Calculated properties

PET-OMAD-S (machine-learned potential) gives TaNb3N4 (Pmm2) (-1% biaxial strain in the (001) plane) an energy relative to the unstrained structure of 3.647 meV atom⁻¹ and a mean in-plane stress (negative in compression) of -5.638 GPa.

PBEsol gives TiSiC$_2$ (#186) (+3% (0001) biaxial strain, out-of-plane dimension fixed) an energy relative to the unstrained structure of 27.36 meV atom⁻¹ and a mean in-plane stress (negative in compression) of 12.11 GPa.

rigid-ion Morse (force field) gives strontium copper oxide (SrCu$_2$O$_2$) (#141) (+0.8% biaxial strain parallel to (001)) (remark: doubtful: it relaxed to a cell whose proportions differ from the given one's by over 8%) an energy relative to the unstrained structure of 0.507 meV atom⁻¹ and a mean in-plane stress (negative in compression) of 0.728 GPa.

PET-OMAD-S+D3(BJ) (machine-learned potential) gives LAH (LiAlH$_4$) (#88) (uniaxially strained by -1% along [001]) an energy relative to the unstrained structure of 0.147 meV atom⁻¹ and a σ (uniaxial, tension positive) of -0.599 GPa.

PET-OMAD-S (machine-learned potential) gives LaIr$_2$ intermetallic (#227) (-1.5% biaxial strain parallel to (001)) an energy relative to the unstrained structure of 4.967 meV atom⁻¹ and a mean in-plane stress (negative in compression) of -3.047 GPa.

MACE-MPA-0 (machine-learned potential) predicts that zirconium tantalum carbide (ZrTa$_7$C$_8$) (#139) (-2.4% biaxial strain parallel to (001)) has an energy relative to the unstrained structure of 35.97 meV atom⁻¹ and a mean in-plane stress (negative in compression) of -22.25 GPa.

PET-MAD-S 1.6 (machine-learned potential) predicts that scandium indium nitride (ScInN$_2$) (#166) (uniaxially strained by +1.5% along [0001]) has an energy relative to the unstrained structure of 2.782 meV atom⁻¹ and a σ (uniaxial, tension positive) of 5.030 GPa.

PET-OMAD-S (machine-learned potential) gives tetragonal BaTiO3 (P4mm) (+1.6% biaxial strain in the (100) plane) an energy relative to the unstrained structure of 4.073 meV atom⁻¹ and a mean in-plane stress (negative in compression) of 3.090 GPa.

MACE-MPA-0 (machine-learned potential) predicts that Fe$_{14}$CoNi intermetallic (#65) (-1.5% biaxial strain parallel to (001)) has an energy relative to the unstrained structure of 6.587 meV atom⁻¹ and a mean in-plane stress (negative in compression) of -6.076 GPa.

EAM (force field) predicts that WMo intermetallic (#65) (-1.2% biaxial strain parallel to (001)) has an energy relative to the unstrained structure of 7.492 meV atom⁻¹ and a mean in-plane stress (negative in compression) of -6.440 GPa.

PET-OMat-S (machine-learned potential) gives zirconium tungsten telluride (ZrWTe$_8$) (#89) (uniaxially strained by +0.8% along [110]) an energy relative to the unstrained structure of 0.288 meV atom⁻¹ and a σ (uniaxial, tension positive) of 0.370 GPa.

PET-OMat-S (machine-learned potential) predicts that 3R-CaSi2 (R-3m) (-1.2% biaxial strain in the (0001) plane) has an energy relative to the unstrained structure of 3.171 meV atom⁻¹ and a mean in-plane stress (negative in compression) of -1.932 GPa.